DD-PBE0 on HSE06 geometries predicts that the H-H pair (H_i–H_i) in rock-salt magnesium oxide (charge +1, spin 1/2, about D2h symmetry, nucleus: Mg with 6 O at 2.03 to 2.14 Å, 2.03 Å from the atom with the most spin, mean of 4 alike) (remark: this charge is never the stable one; the isotropic part lacks core polarization) has an isotropic part of the ²⁵Mg hyperfine tensor of -2.06 MHz and an anisotropic ²⁵Mg hyperfine coupling constant b (A∥ = a + 2b) of -0.36 MHz. r²SCAN on HSE06 geometries gives the Mg-F pair (Mg_Si–F_i) in quartz (silica) (P3_221) (charge -2, spin 1/2, about C1 symmetry, nucleus: Mg with 4 O at 1.89 to 2.19 Å and 1 F at 2.09 Å, part of the defect, 2.19 Å from the atom with the most spin) (remark: the isotropic part lacks core polarization) an isotropic part of the ²⁵Mg hyperfine tensor of 1.33 MHz and an anisotropic ²⁵Mg hyperfine coupling constant b (A∥ = a + 2b) of -0.50 MHz.